{"formula": "amorphous ternary oxide containing indium and zinc in a mole ratio of 1 to 3", "case": "O atom (bonded to 4 Zn; 3.45 Å from the defect) at an O vacancy (charge +2; the missing O was bonded to 1 In and 3 Zn; nearest metals Zn at 2.1 Å, Zn at 2.1 Å, In at 2.5 Å, Zn at 2.8 Å and In at 3.3 Å)", "xc": "DFT (r2SCAN)", "remark": "such values missed their lab check; a learned potential made the glass", "quadrupole coupling C_Q of ¹⁷O [MHz]": -1.80, "field-gradient asymmetry η": 0.79}
{"formula": "non-crystalline In–Ga–Zn oxide with [In]:[Ga]:[Zn] = 5:1:6", "case": "O atom (bonded to 2 In and 2 Zn; 2.91 Å from the defect) at an O vacancy (charge +2; the missing O was bonded to 4 Zn; nearest metals Zn at 2.5 Å, Zn at 2.6 Å, Zn at 2.6 Å, Zn at 2.9 Å and Zn at 3.0 Å)", "xc": "HSE06 on r²SCAN geometries", "remark": "such values missed their lab check; a learned potential made the glass", "quadrupole coupling C_Q of ¹⁷O [MHz]": -1.84}
{"formula": "non-crystalline In–Ga–Zn oxide with [In]:[Ga]:[Zn] = 1:2:1", "case": "O atom (bonded to 1 In, 2 Ga and 1 Zn; 3.22 Å from the defect) at an O vacancy holding two H (charge 0; as two H on metals; the missing O was bonded to 2 Ga and 1 Zn; nearest metals Ga at 1.7 Å, Zn at 2.6 Å, Ga at 2.6 Å, Ga at 3.1 Å and Ga at 3.1 Å)", "xc": "LAK on r²SCAN geometries", "remark": "such values missed their lab check; a learned potential made the glass; includes a lasting rearrangement of the glass; the sign means little, as η is near 1", "quadrupole coupling C_Q of ¹⁷O [MHz]": -0.87}
{"formula": "non-crystalline In–Ga–Zn oxide with [In]:[Ga]:[Zn] = 1:4:1", "case": "O atom (bonded to 1 In, 1 Ga and 1 Zn; 3.63 Å from the defect) at an O vacancy holding one H (charge +1; as H on metal; the missing O was bonded to 1 In, 1 Ga and 2 Zn; nearest metals Zn at 1.9 Å, Zn at 1.9 Å, In at 2.2 Å, Ga at 2.5 Å and Ga at 3.6 Å)", "xc": "HSE06 on r²SCAN geometries", "remark": "such values missed their lab check; a learned potential made the glass", "quadrupole coupling C_Q of ¹⁷O [MHz]": 5.74}
{"formula": "amorphous ternary oxide containing indium and zinc in a mole ratio of 5 to 1", "case": "O atom (bonded to 4 In; 3.68 Å from the defect) at interstitial H (charge -1; as a hydroxyl; nearest metals In at 2.4 Å, Zn at 2.5 Å, In at 2.7 Å, In at 2.9 Å and In at 2.9 Å)", "xc": "HSE06 on r²SCAN geometries", "remark": "such values missed their lab check; a learned potential made the glass; it may ionize in a larger cell; metals trap two of the electrons, and in HSE06 such forms are almost never as stable as charge +1", "quadrupole coupling C_Q of ¹⁷O [MHz]": 1.91}
{"formula": "amorphous ternary oxide containing gallium and zinc in a mole ratio of 1 to 1", "case": "O atom (bonded to 2 Ga and 1 Zn; 3.61 Å from the defect) at interstitial H (charge +1; as a hydroxyl; nearest metals Ga at 2.3 Å, Zn at 2.4 Å, Zn at 2.5 Å, Ga at 2.7 Å and Ga at 2.8 Å)", "xc": "LAK on r²SCAN geometries", "remark": "such values missed their lab check; a learned potential made the glass", "quadrupole coupling C_Q of ¹⁷O [MHz]": 4.22}
{"formula": "non-crystalline In–Ga–Zn oxide with [In]:[Ga]:[Zn] = 1:3:6", "case": "O atom (bonded to 1 Ga and 2 Zn at 1.79 to 1.96 Å), defect-free, quenched sample 5", "xc": "r²SCAN with semicore states", "remark": "such values missed their lab check; a learned potential made the glass", "quadrupole coupling C_Q of ¹⁷O [MHz]": 4.98}
{"formula": "amorphous ternary oxide containing indium and zinc in a mole ratio of 1 to 5", "case": "O atom (bonded to 2 In and 2 Zn at 2.00 to 2.23 Å), defect-free, quenched sample 5", "xc": "r²SCAN with semicore states", "remark": "such values missed their lab check; a learned potential made the glass", "quadrupole coupling C_Q of ¹⁷O [MHz]": -2.66}
{"formula": "amorphous In-Ga oxide (In:Ga = 1:2)", "case": "O atom (bonded to 1 In and 2 Ga; 3.01 Å from the defect) at interstitial H (charge +1; as a hydroxyl; nearest metals Ga at 2.4 Å, Ga at 2.5 Å, In at 2.6 Å, Ga at 2.9 Å and In at 3.3 Å)", "xc": "LAK on r²SCAN geometries", "remark": "such values missed their lab check; a learned potential made the glass; includes a lasting rearrangement of the glass", "quadrupole coupling C_Q of ¹⁷O [MHz]": 4.74}
{"formula": "amorphous ternary oxide containing indium and gallium in a mole ratio of 1 to 5", "case": "O atom (bonded to 3 Ga at 1.83 to 1.96 Å), defect-free, quenched sample 6", "xc": "r²SCAN with semicore states", "remark": "such values missed their lab check; a learned potential made the glass", "quadrupole coupling C_Q of ¹⁷O [MHz]": 6.17}
{"formula": "non-crystalline In–Ga–Zn oxide with [In]:[Ga]:[Zn] = 4:1:1", "case": "O atom (bonded to 4 In; to 3 In without the defect; 3.75 Å from the defect) at interstitial H (charge +1; as a hydroxyl; nearest metals Ga at 2.7 Å, Ga at 2.7 Å, In at 2.8 Å, In at 2.8 Å and In at 3.0 Å)", "xc": "DFT (r2SCAN)", "remark": "such values missed their lab check; a learned potential made the glass; the sign means little, as η is near 1", "quadrupole coupling C_Q of ¹⁷O [MHz]": -1.97, "field-gradient asymmetry η": 0.95}
{"formula": "amorphous ternary oxide containing indium and gallium in a mole ratio of 3 to 1", "case": "O atom (bonded to 2 In and 1 Ga; 3.35 Å from the defect) at an O vacancy (charge 0; the missing O was bonded to 3 In and 1 Ga; nearest metals In at 1.7 Å, In at 2.0 Å, Ga at 2.4 Å, In at 2.7 Å and In at 3.6 Å)", "xc": "DFT (r2SCAN)", "remark": "such values missed their lab check; a learned potential made the glass", "quadrupole coupling C_Q of ¹⁷O [MHz]": 4.62, "field-gradient asymmetry η": 0.49}
{"formula": "amorphous Ga-Zn oxide (Ga:Zn = 5:1)", "case": "O atom (bonded to 3 Ga; 2.58 Å from the defect) at interstitial H (charge -1; as H on metal; nearest metals Zn at 1.7 Å, Ga at 1.7 Å, Ga at 2.6 Å, Ga at 2.6 Å and Ga at 3.3 Å)", "xc": "DFT (r2SCAN)", "remark": "such values missed their lab check; a learned potential made the glass; usually not the lowest form at this charge", "quadrupole coupling C_Q of ¹⁷O [MHz]": 6.62, "field-gradient asymmetry η": 0.42}
{"formula": "non-crystalline In–Ga–Zn oxide with [In]:[Ga]:[Zn] = 2:3:1", "case": "O atom (bonded to 1 In and 2 Ga; 2.90 Å from the defect) at an O vacancy (charge 0; the missing O was bonded to 2 Ga and 1 Zn; nearest metals Ga at 1.5 Å, Zn at 1.8 Å, In at 2.5 Å, Ga at 3.0 Å and Zn at 3.2 Å)", "xc": "HSE06 on r²SCAN geometries", "remark": "such values missed their lab check; a learned potential made the glass", "quadrupole coupling C_Q of ¹⁷O [MHz]": 6.06}
{"formula": "non-crystalline In–Ga–Zn oxide with [In]:[Ga]:[Zn] = 1:1:2", "case": "O atom (neighbours Zn at 1.89 Å (which has 4 O), Zn at 1.96 Å (4 O), In at 2.14 Å (5 O); 2.31 Å from the defect) at an O vacancy (charge +2; the missing O was bonded to 2 In and 2 Zn; nearest metals Zn at 2.3 Å, In at 2.3 Å, In at 2.3 Å, Zn at 2.8 Å and Zn at 3.2 Å)", "xc": "HSE06 on r²SCAN geometries", "remark": "such values missed their lab check; a learned potential made the glass", "quadrupole coupling C_Q of ¹⁷O [MHz]": 3.51, "field-gradient asymmetry η": 0.33}
{"formula": "amorphous Ga-Zn oxide (Ga:Zn = 2:1)", "case": "O atom (bonded to 3 Ga at 1.94 to 1.99 Å), defect-free, quenched sample 3", "xc": "r²SCAN with semicore states", "remark": "such values missed their lab check; a learned potential made the glass", "quadrupole coupling C_Q of ¹⁷O [MHz]": 3.37}
{"formula": "amorphous ternary oxide containing indium and gallium in a mole ratio of 2 to 1", "case": "O atom (bonded to 2 In and 1 Ga; 3.74 Å from the defect) at interstitial H (charge +1; as a hydroxyl; nearest metals In at 2.5 Å, In at 2.6 Å, In at 2.8 Å, Ga at 2.8 Å and In at 3.1 Å)", "xc": "HSE06 on r²SCAN geometries", "remark": "such values missed their lab check; a learned potential made the glass", "quadrupole coupling C_Q of ¹⁷O [MHz]": 5.31}
{"formula": "amorphous ternary oxide containing indium and zinc in a mole ratio of 2 to 1", "case": "O atom (bonded to 4 In; to 3 In without the defect; 2.58 Å from the defect) at an O vacancy holding two H (charge 0; as two H on metals; the missing O was bonded to 3 In and 1 Zn; nearest metals In at 2.0 Å, In at 2.1 Å, In at 2.4 Å, Zn at 2.7 Å and In at 3.3 Å)", "xc": "HSE06 on r²SCAN geometries", "remark": "such values missed their lab check; a learned potential made the glass", "quadrupole coupling C_Q of ¹⁷O [MHz]": 2.62}
{"formula": "amorphous InGaZnO4 (cooled at 3 K/ps)", "case": "O atom (neighbours Zn at 1.88 Å (which has 4 O), Zn at 1.93 Å (4 O), Zn at 2.11 Å (4 O), In at 2.13 Å (3 O); 2.5 Å from the defect) at an O vacancy (charge 0; the missing O was bonded to 2 In and 2 Zn; nearest metals In at 1.9 Å, In at 1.9 Å, Zn at 2.2 Å, Zn at 2.3 Å and Ga at 3.4 Å)", "xc": "LAK on r²SCAN geometries", "remark": "such values missed their lab check; a learned potential made the glass; the sign means little, as η is near 1", "quadrupole coupling C_Q of ¹⁷O [MHz]": 3.37, "field-gradient asymmetry η": 0.89}
{"formula": "amorphous ternary oxide containing indium and zinc in a mole ratio of 1 to 2", "case": "O atom (bonded to 4 Zn; 2.78 Å from the defect) at interstitial H (charge -1; as H on metal; nearest metals Zn at 1.9 Å, In at 1.9 Å, Zn at 1.9 Å, Zn at 3.2 Å and Zn at 3.2 Å)", "xc": "HSE06 on r²SCAN geometries", "remark": "such values missed their lab check; a learned potential made the glass; usually not the lowest form at this charge; includes a lasting rearrangement of the glass", "quadrupole coupling C_Q of ¹⁷O [MHz]": 2.51}
{"formula": "non-crystalline In2O3", "case": "O atom (bonded to 4 In at 2.20 to 2.25 Å), defect-free, quenched sample 7", "xc": "r²SCAN with semicore states", "remark": "such values missed their lab check; a learned potential made the glass; the sign means little, as η is near 1", "quadrupole coupling C_Q of ¹⁷O [MHz]": 1.46}
{"formula": "non-crystalline In–Ga–Zn oxide with [In]:[Ga]:[Zn] = 3:2:1", "case": "O atom (bonded to 3 In and 1 Zn; 3.64 Å from the defect) at an O vacancy with one H 2.8 Å away (charge -1; as H on metal; the missing O was bonded to 4 In; the metals nearest to the vacant site are In at 1.7 Å, In at 2.0 Å, In at 2.2 Å, In at 2.4 Å and Ga at 3.4 Å)", "xc": "HSE06 on r²SCAN geometries", "remark": "such values missed their lab check; a learned potential made the glass; it may ionize in a larger cell; metals trap two of the electrons, and in HSE06 such forms are almost never as stable as charge +1", "quadrupole coupling C_Q of ¹⁷O [MHz]": 3.52}
{"formula": "non-crystalline In–Ga–Zn oxide with [In]:[Ga]:[Zn] = 3:1:1", "case": "O atom (bonded to 2 In and 1 Zn; 3.29 Å from the defect) at an O vacancy with one H 3.9 Å away (charge +1; as H on metal; the missing O was bonded to 1 In and 3 Zn; the metals nearest to the vacant site are Zn at 2.0 Å, Zn at 2.1 Å, Zn at 2.4 Å, In at 2.5 Å and In at 3.0 Å)", "xc": "HSE06 on r²SCAN geometries", "remark": "such values missed their lab check; a learned potential made the glass", "quadrupole coupling C_Q of ¹⁷O [MHz]": 3.48}
{"formula": "amorphous ternary oxide containing indium and zinc in a mole ratio of 1 to 1", "case": "O atom (bonded to 4 In; 2.95 Å from the defect) at an O vacancy holding two H (charge +2; as one H on metal and a hydroxyl; the missing O was bonded to 2 In and 2 Zn; nearest metals Zn at 1.9 Å, In at 2.1 Å, Zn at 2.6 Å, In at 3.0 Å and In at 3.6 Å)", "xc": "LAK on r²SCAN geometries", "remark": "such values missed their lab check; a learned potential made the glass; the sign means little, as η is near 1", "quadrupole coupling C_Q of ¹⁷O [MHz]": 1.89}